Calculated properties

Compound	Symmetry	System	observed	Method	Remark	Result
Cr2Rh3	I4/mmm	-	-	MS-PBEl	-	N(E) within ~0.4 eV of EF 0.968 states/eV per atom
monoclinic Ti3MoC3N	Cm, monoclinic	-	-	LDA	-	calculated E_gap 0.00 eV
cubic V3Cr5	Im-3m, cubic	neutral chromium vacancy (next to 8 Cr), 32-atom cell, Cr-rich	-	HSE06	doubtful: it includes the strain energy of another functional's geometry	formation enthalpy 3.38 eV
tetragonal BaTiO3	P4mm	W substituting for Ti, 1 in 8	undoped BaTiO3 (perovskite, P4mm): band gap = 3.3 eV (approximate)	revM06	-	calculated maximum gap around the Fermi energy 3.756 eV; calculated energy separation between the highest filled and lowest empty states 0.000 eV